Ag3Ta (Pm-3m)
functional: MACE-MPA-0 (machine-learned potential)
shear modulus (Hill average): 33.13 GPa
Young's modulus (Hill average): 90.74 GPa
elastic constant C11: 137.0 GPa
elastic constant C12: 105.5 GPa
elastic constant C44: 54.22 GPa
Poisson's ratio (Hill average): 0.370